First-principles data

monoclinic MoSeTe (space group Pm, No. 6), -0.8% biaxial strain in the (001) plane by rev-vdW-DF2 => m_h* (harmonic average over directions) 2.424 mₑ, E_strain 1.755 meV per atom, average in-plane stress (tensile positive) -1.449 GPa
monoclinic Cu₂CdCa₃O₆ (space group P2/m, No. 10) by SevenNet-0 (machine-learned potential) => arithmetic mean of the Voigt and Reuss shear moduli 46.48 GPa, Young's modulus (Voigt–Reuss–Hill average) 121.6 GPa
trigonal Co₈Ta₃Ti (space group P3m1, No. 156) by MACE-MPA-0 (machine-learned potential) => cell volume per atom 12.7 Å³ per atom
orthorhombic V₄SnGe₅ (space group Imm2, No. 44) by DFT-PBEsol => ρ 6.658 g cm⁻³, average nearest-neighbor distance ⟨d_NN⟩ 2.501 Å, a-axis length 4.655 Å, b lattice parameter 15.56 Å, unit-cell edge length c 4.723 Å, mean distance d_avg of the 4 nearest atoms from the V site 2.478 Å
monoclinic Al₂Ga₅InN₈ (space group Cm, No. 8) by PBE+D4 => calculated energy gap 1.62 eV
HfTiVN3 (space group I4mm), -1.2% biaxial strain in the (001) plane by DFT-PBEsol => cell volume per atom 9.7 Å³ per atom
hexagonal NbTaN₂ (space group P-6m2, No. 187), +2.4% uniaxial strain along [1-100] by DFT (r2SCAN) => DOS within ~0.2 eV of E_F 0.042 states/eV per atom
trigonal Cr₄TaCN₄ (space group P3m1, No. 156) by PW91 => DOS within ~0.2 eV of E_F 0.589 states/eV per atom
orthorhombic Hf₂SnBaO₆ (space group Amm2, No. 38) by MACE-MPA-0+D3(BJ) (machine-learned potential) => enthalpy of formation -3.18 eV atom⁻¹
HfTi2W3N6 (space group P3m1), -2% biaxial strain in the (0001) plane by DFT (r2SCAN) => cell volume per atom 9.9 Å³ per atom
orthorhombic MoW (space group Cmme, No. 67), -1% biaxial strain in the (010) plane by MACE-MPA-0 (machine-learned potential) => E_strain 5.431 meV per atom, average in-plane stress (tensile positive) -5.611 GPa
rhombohedral Al₂BiLaO₆ (space group R32, No. 155), +1.5% biaxial strain in the (0001) plane by DFT-PBE => conduction-band effective mass 0.33 mₑ
tetragonal AlRuLa₂O₆ (space group P4/mmm, No. 123) by DFT-PBE => average nearest-neighbor distance ⟨d_NN⟩ 2.066 Å, unit-cell edge length c 3.839 Å
trigonal Pd₂Au (space group P-3m1, No. 164) by DFT-PBEsol => cell volume per atom 15.4 Å³ per atom
trigonal Sn₃Co₇Ag₂ (space group P3m1, No. 156) by DFT-PBEsol => enthalpy of formation 0.15 eV atom⁻¹
orthorhombic SnWS₄ (space group Imma, No. 74), -0.5% uniaxial strain along [010] by PET-OMat-S (machine-learned potential) => E_strain 0.074 meV per atom, applied uniaxial stress (σ > 0 for tension) -0.194 GPa
rhombohedral LiPO₂ (space group R-3m, No. 166) by MACE-MPA-0 (machine-learned potential) => c44 19.96 GPa, Voigt-Reuss-Hill Poisson ratio ν_VRH 0.362, v_L (polycrystal) 5.976 km/s, transverse sound velocity v_t of the polycrystalline aggregate 2.780 km/s, θ_D from the mean sound velocity 437.2 K
hexagonal InBC (space group P-6m2, No. 187) by DFT (LDA) => lowest optical-branch frequency at the BZ center (negative for an imaginary mode) -124.3 cm-1
Sn2Si3 (space group Cm), +2% biaxial strain in the (001) plane, other dimensions held by SevenNet-0 (machine-learned potential) => lowest optical-branch frequency at the BZ center (negative for an imaginary mode) 53.74 cm-1
tetragonal CaLiSb (space group P4/nmm, No. 129), +3% biaxial strain in the (001) plane by hybrid DFT (HSE06) => calculated smallest direct gap 1.530 eV
tetragonal CaSrPCl (space group P4/mmm, No. 123) by DFT-PBEsol => ρ 3.079 g cm⁻³, average nearest-neighbor distance ⟨d_NN⟩ 2.851 Å, a-axis length 4.285 Å, unit-cell edge length c 5.702 Å, mean distance d_avg of the 6 nearest atoms from the Cl site 2.970 Å
rhombohedral VCrO₃ (space group R-3, No. 148) by DFT-PBE => magnetization M 0.20 Bohr magnetons per atom
tetragonal aluminum niobate (space group P-4m2, No. 115) by DFT-PBE (remark: doubtful) => conduction-band effective mass 0.72 mₑ
BaTiO3 (space group Amm2), +1.5% uniaxial strain along [001] by DFT (LDA) => calculated energy gap 2.01 eV [measured: BaTiO3 (P4mm): band gap = 3.2 eV (undoped)]